First-principles data

monoclinic hafnium(IV) oxide, +1.12% [001]/[010] shear strain by DFT (PBEsol) -> static dielectric constant 18 [measured: unstrained HfO2 (monoclinic, P21/c): static permittivity 18 (298 K, approximate)]